* HZO (Pc, no. 7), La-on-Zr substitution next to a Si-on-Hf substitution, polar orthorhombic phase, Hf and Zr in alternate (001) planes, charge 0, spin 1/2, about C1 symmetry, nucleus: Hf with 7 O at 1.99 to 2.25 Å, 1.99 Å from the atom with the most spin: PBEsol on HSE06 geometries (remark: a lower, rearranged state exists) local spin population from Voronoi analysis -0.010 electrons
* diamond cubic Si (Fd-3m), Be on Si's site, charge -1, spin 1/2, about Cs symmetry, nucleus: Si with 1 Be at 2.33 Å and 3 Si at 2.35 to 2.36 Å, with the most spin: HSE06 (remark: probably depends on the cell's size) local spin population from Voronoi analysis 0.193 electrons, site-projected net spin of s character (PAW sphere) 0.012 electrons, atomic p spin population ρp (PAW sphere) 0.085 electrons, d-orbital spin population in the atom's PAW sphere 0.002 electrons